Computed values

formula & space group & method & average Bader volume of Ca [Å3] & average Bader volume of Ce [Å3] & average Bader volume of Cl [Å3] \\
\hline
Ca2CeCl8 & C2/m & r2SCAN+rVV10 & 13.6 & 17.7 & 31.6 \\